DFT results

| compound | system | functional | remark | result |
|---|---|---|---|---|
| amorphous indium gallium zinc oxide with an atomic ratio of In:Ga:Zn = 2:3:1 | In atom (bonded to 5 O and 1 H; to 6 O without the defect; 2.19 Å from the defect) at an O vacancy holding one H (charge +1; as H on metal; the missing O was bonded to 1 In and 2 Ga; nearest metals Ga at 1.8 Å, In at 2.2 Å, Ga at 2.9 Å, Ga at 3.4 Å and Ga at 3.6 Å) | HSE06 on r2SCAN geometries | such values missed their lab check, which had only other elements; a learned potential made the glass; includes a lasting rearrangement of the glass; the sign means little, as η is near 1 | ¹¹⁵In quadrupolar coupling constant C_Q -164 MHz |
| low-density non-crystalline InGaZnO4 (mass density 5.53 g/cm³) | O atom (bonded to 1 In, 1 Ga and 1 Zn; 3.76 Å from the defect) at interstitial H (charge +1; as a hydroxyl; nearest metals Ga at 2.4 Å, In at 2.7 Å, Ga at 2.8 Å, Zn at 2.9 Å and Ga at 2.9 Å) | LAK on r2SCAN geometries | such values missed their lab check; a learned potential made the glass | oxygen-17 quadrupolar coupling C_Q 4.19 MHz |